First-principles data

magnesia (MgO), vacancy on the Mg sublattice complexed with an Al-for-Mg substitution, charge +1, spin 1, about C2v symmetry, nucleus: Mg with 6 O at 2.05 to 2.14 Å, 2.14 Å from the atom with the most spin, mean of 4 alike by DFT-HSE06 => N↑ − N↓ in the atom's Voronoi cell -0.005 electrons, atomic s spin population ρ_s (PAW sphere) -0.001 electrons, atomic p spin population ρ_p (PAW sphere) -0.001 electrons, integrated d spin density inside the atomic PAW sphere -0.001 electrons
α-AlF3 (R-3c), interstitial Mn by DFT-r2SCAN (remark: the guest may have taken a host atom's site) => Mn–F nearest-neighbour bond length for charge +4 1.77 angstrom, Mn–F nearest-neighbour bond length for charge +3 1.81 angstrom, Mn–F nearest-neighbour bond length for charge -1 1.97 angstrom
a-InGaZnO (In:Ga:Zn = 1:2:1), O atom (bonded to 2 Ga and 1 Zn; to 2 Ga and 2 Zn without the defect; 2.82 Å from the defect) at an O vacancy (charge +2; the missing O was bonded to 2 Ga and 1 Zn; nearest metals Ga at 2.5 Å, Zn at 2.7 Å, Ga at 2.7 Å, Ga at 2.9 Å and Ga at 3.1 Å) by HSE06 on r²SCAN geometries (remark: such values missed their lab check; a learned potential made the glass) => ¹⁷O quadrupole coupling C_Q (eQV_zz/h) 2.13 MHz
O vacancy near the interface of nitrided SiO2 on 4H-SiC(11-20), 0.6 Å deep in the a-SiO2 layer measured from interface 1, bonded to 2 Si by DFT-HSE06 (remark: one site in one model; the defect moves or rebonds away from this site; this method missed its lab check) => effective Hubbard correlation energy U of the defect at charge -1 -1.44 eV
interstitial N atom in the vicinity of the SiO2/Si3N4 interface, 1.7 Å from interface 1 in a-SiO2, bonded to 3 Si for q = +1 and to 2 Si for q = -3 by TASK (remark: one site in one model; includes a wider rearrangement of the stack; the defect moves or rebonds away from this site; not converged with the cell's size; its depth differs with its charge; the same calculation in HSE06 missed its lab check) => (0/-1) charge transition level above the VBM of amorphous Si3N4 0.62 eV, (-1/-3) charge transition level above the VBM of amorphous Si3N4 1.04 eV
CH3CH2I* → CH3CHI* + H* on Ir(111) precovered with 7.8 CO/nm², supercell area of 1.03 nm² by harmonic transition-state theory on r²SCAN+rVV10//rev-vdW-DF2 (remark: the same calculation in rev-vdW-DF2 missed its lab check on clean surfaces' barriers; the barrier may be too high, as the path starts above the reactants' lowest state; the layer rearranges into a higher form than its reference, and a lower one may exist) => common logarithm of the reaction probability per surface collision from the gas phase at 300 °C, layer blocking not included -7.3
O-decorated V_P near the In-terminated interface of Al2O3 on InP(001), 2.0 Å below interface 1 on the InP side, top Al2O3/cation-terminated InP(001) interface by TASK (remark: one site in one model; shallow levels aren't counted; includes a wider rearrangement of the stack) => equilibrium trap charge state with the Fermi level at E_v of InP 1 e, charge state with the lowest formation energy for E_F at the CBM of InP -1 e
aqueous-phase Si–N bond scission by F⁻/NH4⁺ in the SiN_x model cluster Si(NHSiH3)2(NH2)-NHSiH3, associative mechanism, 3 additional explicit waters, preformed etchant complex at 1 mol/L by ωB97M-V/SMD//B3LYP-D4 (remark: this method missed its lab check; probably overstates the barrier, as another protonated group would leave first; ωB97M-V's Si-N barriers are far below those from measured etch rates) => largest free energy barrier at 25 °C measured from the reactants or any preceding minimum 57.7 kJ mol⁻¹, per-bond log10 TST rate (rate in s⁻¹) for 1 M preassociated etchant at T = 25 °C 2.7